Computed values

formula	space group	functional	volume [Å³/atom]
Rb$_2$LaLuTe$_4$	P2/m, monoclinic	SevenNet-0 (machine-learned potential)	39